Y5ZrAs6 in C2/m; DFT-r2SCAN; unscreened plasma energy of free electrons 3.23 eV; least unscreened plasma energy over polarisations 3.11 eV; lowest plasmon 0.85 eV; width of clear window above plasmon 0.00 eV; sunlight absorbed by an opaque piece 62 %; daylight through a 10 nm film 35 %
Pt5HgP in P4/mmm; DFT-r2SCAN; unscreened plasma energy of free electrons 4.43 eV; least unscreened plasma energy over polarisations 4.02 eV; plasmonic quality −ε1/ε2 at 633 nm 0.11; sunlight absorbed by an opaque piece 37 %; daylight through a 10 nm film 17 %; width of hyperbolic range 0.00 eV
Y2Ru2Al in Immm; DFT-r2SCAN; unscreened plasma energy of free electrons 3.52 eV; least unscreened plasma energy over polarisations 2.87 eV; lowest plasmon 12.97 eV; sunlight absorbed by an opaque piece 42 %; daylight through a 10 nm film 26 %; width of hyperbolic range 0.00 eV
La4ScTe5 in R-3m; r2SCAN+rVV10; unscreened plasma energy of free electrons 4.38 eV; least unscreened plasma energy over polarisations 4.28 eV; lowest plasmon 13.87 eV; sunlight absorbed by an opaque piece 51 %; daylight through a 10 nm film 72 %; width of hyperbolic range 0.00 eV
V6MnGa in Pm-3; DFT-r2SCAN; unscreened plasma energy of free electrons 2.80 eV; lowest plasmon 20.40 eV; plasmonic quality −ε1/ε2 at 633 nm 0.27; sunlight absorbed by an opaque piece 34 %; daylight through a 10 nm film 17 %; mean interband ε2 from 800 to 2500 nm 71
LaAu2GaSi in P4/nmm; DFT-r2SCAN; unscreened plasma energy of free electrons 5.18 eV; least unscreened plasma energy over polarisations 4.66 eV; lowest plasmon 13.15 eV; sunlight absorbed by an opaque piece 42 %; daylight through a 10 nm film 26 %; width of hyperbolic range 0.00 eV
CaLaAu2Zn2 in P-3m1; DFT-r2SCAN; unscreened plasma energy of free electrons 4.71 eV; least unscreened plasma energy over polarisations 3.77 eV; lowest plasmon 3.90 eV; width of clear window above plasmon 0.00 eV; plasmonic quality −ε1/ε2 at 633 nm 0.74; sunlight absorbed by an opaque piece 33 %
CaSc2Pd2 in P4/mbm; DFT-r2SCAN; unscreened plasma energy of free electrons 3.29 eV; lowest plasmon 10.10 eV; plasmonic quality −ε1/ε2 at 633 nm 0.44; sunlight absorbed by an opaque piece 43 %; daylight through a 10 nm film 43 %; width of hyperbolic range 0.00 eV
ScTi2GaN in P4/mmm; DFT-r2SCAN; unscreened plasma energy of free electrons 3.02 eV; least unscreened plasma energy over polarisations 2.89 eV; lowest plasmon 15.30 eV; sunlight absorbed by an opaque piece 50 %; daylight through a 10 nm film 19 %; width of hyperbolic range 0.00 eV
YCrAl5 in P4/mmm; DFT-r2SCAN; unscreened plasma energy of free electrons 5.03 eV; least unscreened plasma energy over polarisations 4.69 eV; lowest plasmon 15.49 eV; sunlight absorbed by an opaque piece 44 %; daylight through a 10 nm film 24 %; width of hyperbolic range 0.00 eV
MnCuAl2 in P4/mmm; DFT-r2SCAN; unscreened plasma energy of free electrons 4.63 eV; least unscreened plasma energy over polarisations 4.44 eV; lowest plasmon 17.63 eV; sunlight absorbed by an opaque piece 38 %; daylight through a 10 nm film 17 %; width of hyperbolic range 0.00 eV
TiRhPd2 in P4/mmm; DFT-r2SCAN; unscreened plasma energy of free electrons 4.26 eV; least unscreened plasma energy over polarisations 3.99 eV; lowest plasmon 9.06 eV; sunlight absorbed by an opaque piece 36 %; daylight through a 10 nm film 8 %; width of hyperbolic range 0.00 eV
Ir6Al2B in Fm-3m; DFT-r2SCAN; unscreened plasma energy of free electrons 4.56 eV; sunlight absorbed by an opaque piece 43 %; daylight through a 10 nm film 19 %; mean interband ε2 from 800 to 2500 nm 30
Cu6Au5Sb in Immm; DFT-r2SCAN; unscreened plasma energy of free electrons 6.05 eV; least unscreened plasma energy over polarisations 5.73 eV; plasmonic quality −ε1/ε2 at 633 nm 1.1; sunlight absorbed by an opaque piece 25 %; daylight through a 10 nm film 32 %; width of hyperbolic range 0.00 eV
ZrTa2Ru2 in Cmcm; DFT-r2SCAN; unscreened plasma energy of free electrons 4.02 eV; least unscreened plasma energy over polarisations 2.31 eV; lowest plasmon 15.54 eV; sunlight absorbed by an opaque piece 41 %; daylight through a 10 nm film 15 %; width of hyperbolic range 0.00 eV
Ni2Pt2Zn3 in C2/m; DFT-r2SCAN; unscreened plasma energy of free electrons 5.16 eV; least unscreened plasma energy over polarisations 4.76 eV; lowest plasmon 15.03 eV; plasmonic quality −ε1/ε2 at 633 nm 0.42; sunlight absorbed by an opaque piece 35 %; daylight through a 10 nm film 26 %